First-principles data

PtGeSi [No. 189] | PET-OMat-S (machine-learned potential) (remark: without LO-TO splitting) | ω_max(Γ): 316 cm⁻¹
CdSiP₂ chalcopyrite | PET-OMAD-S (machine-learned potential) (remark: without LO-TO splitting) | ω_max(Γ): 472 cm⁻¹
Cu₂ZrNb [No. 99] | r2SCAN meta-GGA (remark: without LO-TO splitting) | ω_max(Γ): 239 cm⁻¹
Ru₂SrBGe₂ [No. 123] | DFT (PBEsol) (remark: without LO-TO splitting) | ω_max(Γ): 548 cm⁻¹